Simulation summary

* ScTlGeCl6 (P312): PBEsol directional harmonic mean hole mass ⟨1/m_h*⟩⁻¹ 2.748 m_0, G_Hill 6.10 GPa, isotropic Young's modulus in the Voigt–Reuss–Hill (VRH) scheme 16.50 GPa, elastic stiffness coefficient c11 36.44 GPa, elastic stiffness coefficient c12 24.72 GPa
* Li4CaSb2 (R-3m): r2SCAN directional harmonic mean hole mass ⟨1/m_h*⟩⁻¹ 0.298 m_0
* Sr4MgS5 (I4/mmm): SOGGA11 directional harmonic mean hole mass ⟨1/m_h*⟩⁻¹ 0.666 m_0
* Mg2Hg3Zn3Te8 (P3m1): r2SCAN directional harmonic mean hole mass ⟨1/m_h*⟩⁻¹ 0.208 m_0
* YIn2Ga2N5 (Imm2): PBEsol directional harmonic mean hole mass ⟨1/m_h*⟩⁻¹ 0.560 m_0, G_Hill 44.62 GPa, isotropic Young's modulus in the Voigt–Reuss–Hill (VRH) scheme 121.5 GPa, isotropic Poisson ratio (VRH) 0.361, polycrystalline longitudinal sound velocity 5.756 km s⁻¹
* Cu4SnSiS6 (Cm): HSE06 (remark: doubtful) directional harmonic mean hole mass ⟨1/m_h*⟩⁻¹ 0.867 m_0
* BaZnOSe (P3m1): r2SCAN+rVV10 (remark: doubtful) directional harmonic mean hole mass ⟨1/m_h*⟩⁻¹ 0.952 m_0
* LuGeNO2 (Imma): TASK directional harmonic mean hole mass ⟨1/m_h*⟩⁻¹ 0.784 m_0
* CdB2PbO6 (R-3): PBEsol directional harmonic mean hole mass ⟨1/m_h*⟩⁻¹ 1.496 m_0, G_Hill 49.44 GPa, isotropic Young's modulus in the Voigt–Reuss–Hill (VRH) scheme 131.3 GPa, elastic stiffness coefficient c11 242.6 GPa, elastic stiffness coefficient c12 113.4 GPa
* GaInF4 (C2/c): HSE03+SOC (remark: doubtful) directional harmonic mean hole mass ⟨1/m_h*⟩⁻¹ 1.044 m_0
* LiYSe2 (P-3m1): LDA+SOC directional harmonic mean hole mass ⟨1/m_h*⟩⁻¹ 0.396 m_0
* Cd2Pb2S3Se (Pmm2): TASK directional harmonic mean hole mass ⟨1/m_h*⟩⁻¹ 0.839 m_0
* Be4Se3O (P-43m): rMGGAC directional harmonic mean hole mass ⟨1/m_h*⟩⁻¹ 0.507 m_0
* Mg2HgI4 (R-3m): r2SCAN directional harmonic mean hole mass ⟨1/m_h*⟩⁻¹ 1.915 m_0
* CdTiSO6 (P312): mTASK (remark: doubtful) directional harmonic mean hole mass ⟨1/m_h*⟩⁻¹ 2.343 m_0
* Rb2Na4Ag2SO3 (Pm): PBEsol directional harmonic mean hole mass ⟨1/m_h*⟩⁻¹ 1.887 m_0, G_Hill 12.98 GPa, isotropic Young's modulus in the Voigt–Reuss–Hill (VRH) scheme 33.90 GPa, highest Γ-point phonon frequency of the simulation cell 578.1 cm⁻¹, isotropic Poisson ratio (VRH) 0.306, polycrystalline longitudinal sound velocity 3.574 km s⁻¹